formula; space group; method; result
orthorhombic Cr1 S4 Sn1 Zn1; Imma; r2SCAN; "maximum ρλ over the transport axes 34.3 ×10⁻¹⁶ Ω m²; transport spin polarization 11 %"
Zr4MnPd3; P4/mmm; r2SCAN; maximum ρλ over the transport axes 38.5 ×10⁻¹⁶ Ω m²
monoclinic Pt1 Rh1; C2/m; r2SCAN; maximum ρλ over the transport axes 4.84 ×10⁻¹⁶ Ω m²
hexagonal Co3 Si1 U2; P63/mmc; r2SCAN; maximum ρλ over the transport axes 21.8 ×10⁻¹⁶ Ω m²
rhombohedral Ga2 La2 Y1 Zn2; R-3m; r2SCAN; maximum ρλ over the transport axes 29.3 ×10⁻¹⁶ Ω m²
orthorhombic Pd2 Sc1 Si1; Cmcm; r2SCAN; maximum ρλ over the transport axes 29.6 ×10⁻¹⁶ Ω m²
monoclinic Co5 Cr2 Ni4; C2/m; r2SCAN; "maximum ρλ over the transport axes 19.5 ×10⁻¹⁶ Ω m²; transport spin polarization 31 %"
SrScHfPt2; I-4m2; r2SCAN; maximum ρλ over the transport axes 18.6 ×10⁻¹⁶ Ω m²
tetragonal Cr1 Pt2 Zn1; I4/mmm; r2SCAN; maximum ρλ over the transport axes 24.9 ×10⁻¹⁶ Ω m²
tetragonal Cu2 In1 Mg2 Sc5; P4/mbm; r2SCAN; maximum ρλ over the transport axes 33.6 ×10⁻¹⁶ Ω m²
rhombohedral Al2 Ca3 Pd7; R-3m; r2SCAN; maximum ρλ over the transport axes 26.4 ×10⁻¹⁶ Ω m²
tetragonal In1 Pt3 Sn4 Sr2; P-4m2; r2SCAN; maximum ρλ over the transport axes 25.8 ×10⁻¹⁶ Ω m²
monoclinic Ga1 Pd4 Pt3; C2/m; r2SCAN; maximum ρλ over the transport axes 13.4 ×10⁻¹⁶ Ω m²
orthorhombic Al2 La1 Pd1; Cmcm; r2SCAN; maximum ρλ over the transport axes 28.1 ×10⁻¹⁶ Ω m²
orthorhombic Ni1 Pt1; Cmm2; r2SCAN; "maximum ρλ over the transport axes 11.5 ×10⁻¹⁶ Ω m²; transport spin polarization 28 %"
orthorhombic Al4 Au1 Ca1; Cmcm; r2SCAN; maximum ρλ over the transport axes 36.5 ×10⁻¹⁶ Ω m²